DFT results

| compound | space group | case | functional | remark | result |
|---|---|---|---|---|---|
| LaPtGa | Pnma | r2SCAN structure, axes b < a < c | r2SCAN | - | average Fermi velocity 4.34 ×10⁵ m/s |
| polar orthorhombic (Pca21) Hf0.5Zr0.5O2 | - | (001) film at -3% biaxial strain, one quasi-random Hf16Zr16O64 cell, single domain, axis 1 the long one and 3 along the polarization as counted from fluorite | PBEsol | not checked against measurements | elastic stiffness coefficient c44 (Voigt notation) 91 GPa; elastic stiffness coefficient c55 (Voigt notation) 105 GPa; elastic stiffness coefficient c66 (Voigt notation) 155 GPa |
| low-density amorphous InGaZnO4 (5.24 g/cm³) | - | O atom (bonded to 1 In and 3 Zn; 3.14 Å from the defect) at an O vacancy holding one H (charge +1; as H on metal; the missing O was bonded to 2 In and 2 Zn; nearest metals Zn at 1.7 Å, In at 2.3 Å, Zn at 2.4 Å, In at 2.8 Å and Zn at 4.3 Å) | LAK on r2SCAN geometries | such values missed their lab check; a learned potential made the glass; includes a lasting rearrangement of the glass | ¹⁷O quadrupolar coupling constant C_Q 2.87 MHz |
| the aqueous cleavage of the Si-O bond of SiH2(SiH3)-OH (a cluster model of silicon) by HF | - | 3 further explicit waters, etchant at 1 mol/L, associative path | ωB97M-V/SMD//B3LYP-D4 | this method missed its lab check | reactant-complex free energy at 25 °C, referenced to the free reactants 21.6 kJ/mol; Gibbs free energy of the first intermediate (adduct) relative to the separated reactants at 25 °C 57.4 kJ/mol; free energy of intermediate 2 (an adduct) with respect to the isolated reactants at 25 °C 7.0 kJ/mol; ΔG of the product complex vs. separated reactants (25 °C) 7.9 kJ/mol |
| dissociative ionization of gaseous In(SH)2 by electron impact to give In(SH) + SH⁺ + 2 e⁻ | - | - | B2GP-PLYP-D3(BJ)//ωB97X-D3(BJ) | not checked against measurements | 0 K thermochemical limit for the reaction 11.62 eV |
| clean (111) face of CoSi2 exposing a Si-Co-Si triple layer | - | reaction BuSH → C4H8* + HS* + H* (in which further bonds part too; BuSH = butanethiol), simulation cell cross-section 1.10 nm² | r2SCAN+rVV10 | this method missed its lab check on barriers; a structure isn't fully relaxed | ΔE‡ (from the adsorbed state) 1.09 eV; transition-state energy referenced to the reactants at infinite separation -0.20 eV |
| amorphous gallium zinc oxide with an atomic Ga:Zn ratio of 2:1 | - | O atom (neighbours Ga at 1.90 Å (which has 4 O), Zn at 1.98 Å (4 O), Zn at 2.05 Å (4 O), Zn at 2.10 Å (4 O); 1.75 Å from the defect) at an O vacancy (charge +2; the missing O was bonded to 2 Ga and 2 Zn; nearest metals Ga at 1.8 Å, Zn at 2.3 Å, Zn at 2.6 Å, Ga at 2.6 Å and Zn at 3.0 Å) | HSE06 on r2SCAN geometries | such values missed their lab check; a learned potential made the glass; includes a lasting rearrangement of the glass | ¹⁷O quadrupolar coupling constant C_Q -5.93 MHz; quadrupolar asymmetry parameter η_Q 0.69 |
| a free-standing (100) film of 2 cation layers cut from antipolar orthorhombic (Pbca) HfO2 | - | indexed on a 10.0 × 5.2 × 5.0 Å cell, bare | HSE06 on r2SCAN+rVV10 geometries | not checked against measurements; the k-mesh can miss a band edge | VBM depth below the mean vacuum level of the two faces 8.25 eV; E_ea averaged over the two sides 2.85 eV; computed E_g (counting any surface states) 5.40 eV |